DFT results

r²SCAN molecular dynamics gives the recoil ejection of OH from the surface of rearranged form of bare monoclinic HfO2(001), then modified (added HCl: 0.9 per nm²) (kick along the outward normal to the group OH as a whole, which has 2 O-Hf bonds to the surface and whose O lies 0.94 Å below the highest atom, 1.06 nm² cell at 0 K, one trajectory after a recoil of 7.646 eV) an OH kinetic energy perpendicular to the surface at 73.22 fs of 0.73 eV.